First-principles data

Q: What does r²SCAN give for Zr₅Pb₃ intermetallic (No. 193)?
A: The DOS at the Fermi level (SOC included) is 0.57 per eV per atom.

Task: estimate the r²SCAN result for ZrAgZnSn (Pmmm).
Answer: DOS at the Fermi level (SOC included) 0.33 per eV per atom

Task: estimate the r²SCAN result for La₂Ni₄AuSn₃ intermetallic (No. 115).
Answer: DOS at the Fermi level (SOC included) 0.73 per eV per atom

Q: What does r²SCAN give for the rubidium potassium protactinium oxide RbKPaO₄ (No. 107)?
A: The DOS at the Fermi level (SOC included) is 0.45 per eV per atom.

Q: What does r²SCAN give for NbWMo (P3m1)?
A: The DOS at the Fermi level (SOC included) is 0.45 per eV per atom.

Task: estimate the r²SCAN result for the tungsten manganese boride WMnB₂ (No. 38).
Answer: DOS at the Fermi level (SOC included) 0.20 per eV per atom and cohesive energy per atom with spin-orbit coupling (SOC) 6.23 eV per atom

Q: What does r²SCAN give for the terbium tungsten carbide TbWC₂ (No. 62)?
A: The DOS at the Fermi level (SOC included) is 0.29 per eV per atom.

Q: What does r²SCAN give for Zr₆Fe₂Ir intermetallic (No. 71)?
A: The DOS at the Fermi level (SOC included) is 0.81 per eV per atom and the cohesive energy per atom with spin-orbit coupling (SOC) is 5.68 eV per atom.

Q: What does r²SCAN+rVV10 give for K2MnU2Te6 (C2/m)?
A: The DOS at the Fermi level (SOC included) is 0.21 per eV per atom.

Task: estimate the r²SCAN+rVV10 result for Cu₂InTe₂S (No. 9).
Answer: DOS at the Fermi level (SOC included) 0.49 per eV per atom

Task: estimate the r²SCAN result for Y₃Ga₂Sn₂ intermetallic (No. 71).
Answer: DOS at the Fermi level (SOC included) 0.57 per eV per atom

Task: estimate the r²SCAN result for CaLa₃Ir intermetallic (No. 5).
Answer: DOS at the Fermi level (SOC included) 0.95 per eV per atom and cohesive energy per atom with spin-orbit coupling (SOC) 4.40 eV per atom

Task: estimate the r²SCAN result for PuCoGa (P-62m).
Answer: DOS at the Fermi level (SOC included) 1.02 per eV per atom

Task: estimate the r²SCAN result for Zr₆IrPt intermetallic (No. 139).
Answer: DOS at the Fermi level (SOC included) 0.84 per eV per atom and cohesive energy per atom with spin-orbit coupling (SOC) 6.14 eV per atom

Task: estimate the r²SCAN result for Co₅RhIr₄ intermetallic (No. 2).
Answer: DOS at the Fermi level (SOC included) 0.81 per eV per atom and cohesive energy per atom with spin-orbit coupling (SOC) 5.34 eV per atom

Q: What does r²SCAN+rVV10 give for the strontium iridium antimonide Sr₃Ir₂Sb₄ (No. 12)?
A: The DOS at the Fermi level (SOC included) is 0.40 per eV per atom.